First-principles data

Within PBEsol, monoclinic SrBi2O4 in C2/m is found to have a calculated band gap of 2.55 eV.